First-principles data

At the HSE06 on r2SCAN geometries level, an O atom (bonded to 1 In and 2 Ga; 3.43 Å from the defect) at interstitial H (charge -1; as a hydroxyl; nearest metals Ga at 2.6 Å, In at 2.6 Å, In at 2.6 Å, Ga at 3.1 Å and In at 3.2 Å) in indium gallium oxide (amorphous, 1 In per 1 Ga) (remark: such values missed their lab check; a learned potential made the glass; it may ionize in a larger cell; metals trap two of the electrons, and in HSE06 such forms are almost never as stable as charge +1; includes a lasting rearrangement of the glass) shows a NQCC C_Q for ¹⁷O of 5.84 MHz. According to r2SCAN with semicore states, an O atom (bonded to 2 In and 2 Zn at 1.94 to 2.12 Å) in indium zinc oxide (amorphous, 5 In per 1 Zn) (quenched structure 4, no defects) (remark: such values missed their lab check; a learned potential made the glass) has a NQCC C_Q for ¹⁷O of 2.33 MHz. According to r²SCAN, an O atom (bonded to 4 In; 3.11 Å from the defect) at an O vacancy (charge 0; the missing O was bonded to 4 In; nearest metals In at 1.7 Å, In at 2.2 Å, In at 2.4 Å, In at 2.8 Å and In at 3.3 Å) in indium gallium oxide (amorphous, 3 In per 1 Ga) (remark: such values missed their lab check; a learned potential made the glass; it may ionize in a larger cell) has a NQCC C_Q for ¹⁷O of 3.72 MHz and an EFG asymmetry parameter η of 0.77. At the r²SCAN level, an O atom (bonded to 1 Ga and 2 Zn; 2.91 Å from the defect) at an O vacancy holding two H (charge 0; as two H on metals; the missing O was bonded to 1 Ga and 3 Zn; nearest metals Ga at 1.6 Å, Zn at 2.1 Å, Zn at 2.2 Å, Zn at 3.0 Å and Zn at 3.5 Å) in gallium zinc oxide (amorphous, 1 Ga per 5 Zn) (remark: such values missed their lab check; a learned potential made the glass; includes a lasting rearrangement of the glass) shows a NQCC C_Q for ¹⁷O of 5.22 MHz and an EFG asymmetry parameter η of 0.60. At the LAK on r2SCAN geometries level, an O atom (bonded to 3 Ga; 2.74 Å from the defect) at an O vacancy holding two H (charge +2; as one H on metal and a hydroxyl; the missing O was bonded to 3 Ga; nearest metals Ga at 1.8 Å, Ga at 1.8 Å, Ga at 2.5 Å, Ga at 3.3 Å and Ga at 3.4 Å) in amorphous Ga-Zn oxide (Ga:Zn = 5:1) (remark: such values missed their lab check; a learned potential made the glass) shows a NQCC C_Q for ¹⁷O of 4.92 MHz. According to HSE06 on r2SCAN geometries, an O atom (bonded to 3 Ga; 3.13 Å from the defect) at an O vacancy holding one H (charge -1; as H on metal; the missing O was bonded to 2 Ga and 1 Zn; nearest metals Ga at 1.3 Å, Ga at 1.7 Å, Zn at 2.1 Å, Ga at 3.0 Å and Ga at 3.5 Å) in amorphous In-Ga-Zn-O (In:Ga:Zn = 1:4:1) (remark: such values missed their lab check; a learned potential made the glass; metals trap two of the electrons, and in HSE06 such forms are almost never as stable as charge +1) has a NQCC C_Q for ¹⁷O of 5.70 MHz. At the LAK on r2SCAN geometries level, an O atom (bonded to 3 In; 3.76 Å from the defect) at interstitial H (charge -1; as H on metal; nearest metals In at 1.9 Å, In at 2.1 Å, In at 2.9 Å, In at 3.3 Å and In at 3.4 Å) in glassy In2O3 (remark: such values missed their lab check; a learned potential made the glass; usually not the lowest form at this charge) shows a NQCC C_Q for ¹⁷O of 4.37 MHz. According to LAK on r2SCAN geometries, an O atom (bonded to 2 In and 2 Ga at 1.86 to 2.47 Å) in indium gallium oxide (amorphous, 1 In per 2 Ga) (quenched structure 5, no defects) (remark: such values missed their lab check; a learned potential made the glass) has a NQCC C_Q for ¹⁷O of 3.30 MHz.